Calculated properties

| compound | symmetry | functional | result |
|---|---|---|---|
| C28H38Br2Cu2N2P2PtS2 | No. 2 | r2SCAN+rVV10 | average atomic basin volume of sulfur from Bader analysis 26.5 Å3; average atomic basin volume of bromine from Bader analysis 36.7 Å3 |
| LaBe3As3 | Pnma | r2SCAN | La 5d orbital occupancy per atom 1.8; La 4f orbital occupancy per atom 0.2; DOS-weighted average of E − EF over occupied La 4f states -1.97 eV; As 4s orbital occupancy per atom 1.3; DOS-weighted average of E − EF over occupied As 4s states -11.09 eV; As 4p orbital occupancy per atom 3.6 |
| YMgRh4 | No. 216 | r2SCAN | ΔHf -0.56 eV atom⁻¹ |
| MnSnSb2O8 | Cmmm | r2SCAN+U | compression modulus 185 GPa |
| Ta4CoP | P4/mcc | r2SCAN | resistivity × MFP, worst axis 33.0 ×10⁻¹⁶ Ω m² |
| La2RuAl3 | No. 194 | r2SCAN | unscreened plasma energy of the conduction electrons 2.77 eV; unscreened plasma energy (minimum over polarisation directions) 2.26 eV; lowest-energy plasmon 13.66 eV; percentage of solar radiation absorbed by an opaque slab 42 %; VLT (10 nm film) 17 %; energy width ΔE of the hyperbolic window 0.00 eV |
| Pd6In5Ga | No. 65 | r2SCAN | compression modulus 130 GPa |
| HgCdGeSe4 | No. 82 | r2SCAN+rVV10 | theoretical lowest direct bandgap including spin-orbit interaction 1.01 eV |
| orthorhombic AgTaO3 | - | r2SCAN | average atomic basin volume of silver from Bader analysis 16.5 Å3; average atomic basin volume of tantalum from Bader analysis 8.8 Å3; average atomic basin volume of oxygen from Bader analysis 11.8 Å3 |
| YCuAl2 | No. 166 | r2SCAN | average atomic basin volume of yttrium from Bader analysis 16.5 Å3; average atomic basin volume of copper from Bader analysis 21.4 Å3; average atomic basin volume of aluminum from Bader analysis 16.9 Å3 |
| InTi4N3 | No. 194 | r2SCAN | unscreened plasma energy of the conduction electrons 1.70 eV; unscreened plasma energy (minimum over polarisation directions) 1.61 eV; lowest-energy plasmon 13.08 eV; plasmonic FOM (−Re ε/Im ε) at 633 nm 0.32; percentage of solar radiation absorbed by an opaque slab 39 %; VLT (10 nm film) 24 % |
| Mg3Ni2Rh | P-3m1 | r2SCAN | unscreened plasma energy of the conduction electrons 4.79 eV; unscreened plasma energy (minimum over polarisation directions) 4.68 eV; lowest-energy plasmon 14.86 eV; plasmonic FOM (−Re ε/Im ε) at 633 nm 0.80; percentage of solar radiation absorbed by an opaque slab 36 %; VLT (10 nm film) 35 % |
| RbPuTe2 | No. 166 | r2SCAN+rVV10 | in-plane (ab) electron effective mass 6.5 mₑ |
| PdAuAl | No. 189 | r2SCAN | absorptive part of the interband relative permittivity at 0.5 eV 19; absorptive part of the interband relative permittivity at 0.75 eV 15; absorptive part of the interband relative permittivity at 1 eV 18; absorptive part of the interband relative permittivity at 1.25 eV 25; absorptive part of the interband relative permittivity at 1.5 eV 32; absorptive part of the interband relative permittivity at 2 eV 26 |
| LaYIn | No. 194 | r2SCAN | saturation magnetic polarisation Js 0.13 T; spin polarization at the Fermi level 51 % |
| C16H19BrN2O2 | No. 4 | r2SCAN+rVV10 | E above hull 199 meV per atom; cohesive energy Ec 4.77 eV atom⁻¹; mass per unit volume 1.63 g cm⁻³ |